Computed values

When ScAlN₂ in P3m1 (under uniaxial strain of -0.75% in the [112̄0] direction) is calculated with GW (G0W0 from r2SCAN), the calculated band gap is 4.45 eV.

We ran PET-OMat-S+D3(BJ) (machine-learned potential) on AgMnAlTe₃ in Cm (remark: not the ground state; without LO-TO splitting) and found that its top optical phonon is 325 cm⁻¹.

We ran PBEsol on MgScNi in I4mm and found that its density of states within about 0.2 eV of the Fermi level is 0.594 states/eV per atom, its mean Fermi velocity is 4.416 10⁵ m/s, its shear modulus (Hill average) is 35.80 GPa, its Young's modulus (Hill average) is 91.06 GPa, its elastic constant C11 is 120.8 GPa and its elastic constant C12 is 42.39 GPa.

When Cu₂Ge₂STe₃ in R3m is calculated with PBEsol, the volume is 20.6 Å³ per atom.

When SrMg₂P₂O₈ in R3̄ (with the lattice vectors of BaMg₂P₂O₈) is calculated with PBEsol (remark: without LO-TO splitting), the top optical phonon is 1135 cm⁻¹.

We ran PBEsol on CsAgCdO₂ in C2/m and found that its calculated smallest direct gap is 1.163 eV.

We ran PBEsol on BaSrGa₂Al₂ in P4mm and found that its energy of formation is -0.42 eV per atom.

When CdMgSTe in Pmm2 (-2.25% (100) biaxial strain) is calculated with PBEsol (remark: doubtful: it relaxed to a cell whose proportions differ from the given one's by over 8%), the volume is 27.6 Å³ per atom.

When Sc₃GeTe₂ in Immm is calculated with HSE06, the energy of formation is -1.25 eV per atom.

When Ti₄N₃O in Cmmm is calculated with AM05, the volume is 9.4 Å³ per atom.

When FeAuF₆ in R3̄ (-0.8% (101̄0) biaxial strain) is calculated with PBEsol (remark: without LO-TO splitting), the top optical phonon is 506 cm⁻¹.

We ran r2SCAN+rVV10 on ZnMoN2 in P63mc (+3% biaxial strain in the (10-10) plane) and found that its volume is 10.9 Å³ per atom.

When Mo₂IrRh in P4/mmm is calculated with PBEsol, the density of states within about 0.2 eV of the Fermi level is 0.532 states/eV per atom, the mean Fermi velocity is 6.821 10⁵ m/s, the shear modulus (Hill average) is 179.4 GPa, the Young's modulus (Hill average) is 453.3 GPa, the elastic constant C11 is 458.8 GPa and the elastic constant C12 is 272.6 GPa.

We ran LDA on Ru₃Ga in Fm3̄m and found that its net moment is 0.25 μB per atom.

When CaIn₂S₄ in Cccm is calculated with vdW-DF-cx, the calculated band gap is 2.14 eV. In experiments on CaIn2S4 (Fd-3m), the band gap is 1.98 eV.

We ran PBEsol on Zr₃MoW₂Si₃ in Amm2 and found that its density of states within about 0.2 eV of the Fermi level is 0.998 states/eV per atom, its shear modulus (Hill average) is 96.60 GPa, its Young's modulus (Hill average) is 249.1 GPa, its Poisson's ratio (Hill average) is 0.289, its longitudinal speed of sound in a polycrystal is 5.946 km/s and its transverse speed of sound in a polycrystal is 3.237 km/s.

We ran PET-MAD-S 1.6 (machine-learned potential) on CsPbBiI6 in P312 and found that its elastic constant C11 is 14.43 GPa, its elastic constant C12 is 10.53 GPa, its elastic constant C13 is 7.42 GPa, its elastic constant C33 is 3.60 GPa and its elastic constant C44 is 3.78 GPa.

We ran HSE06+D3(BJ) on F in P21/c and found that its calculated smallest direct gap is 6.666 eV.

When BaSr2S3 in Immm is calculated with PBEsol, the bulk modulus is 50 GPa.

We ran r2SCAN+SOC on CdSnSe in P3m1 and found that its density of states within about 0.2 eV of the Fermi level is 0.322 states/eV per atom and its mean Fermi velocity is 7.537 10⁵ m/s.

We ran r²SCAN on CdHg₃Te₄ in Amm2 and found that its highest zone-centre vibration of the computed cell is 148.7 cm⁻¹ and its energy of mixing from CdTe and HgTe in the P42/mnm structure is 3.846 meV/atom.

We ran MACE-MPA-0 (machine-learned potential) on ZnTa₂O₆ in P4₂/mnm (under uniaxial strain of -3% in the [001] direction) and found that its energy relative to the unstrained cell is 9.967 meV/atom and its uniaxial stress, positive in tension is -9.069 GPa.

When Hf₂N in R3̄m is calculated with PBEsol, the density of states within about 0.2 eV of the Fermi level is 0.701 states/eV per atom, the mean Fermi velocity is 3.935 10⁵ m/s, the Drude plasma energy (mean over directions) is 4.831 eV, the Drude plasma energy (along c) is 5.220 eV, the resistivity times mean free path, ρλ (mean over directions) is 9.927 10⁻¹⁶ Ω m² and the resistivity times mean free path, ρλ (in the basal plane) is 11.38 10⁻¹⁶ Ω m².

When CaSnF₆ in P312 (at p = 16 GPa) is calculated with PBEsol, the lowest optical phonon at the zone centre (negative if imaginary) is -37.24 cm⁻¹, the mean electronic relative permittivity is 2.382, the long-wavelength refractive index (mean over directions) is 1.544 and the birefringence (extraordinary less ordinary index) is 0.022.